Computed values

Formula  Space group  Theory  Remark  Heaviest principal electron mass [m₀]  Maximum eigenvalue of the hole effective-mass tensor [m₀]
Ho5V2O12  C2/m  r²SCAN+rVV10  or more  50  50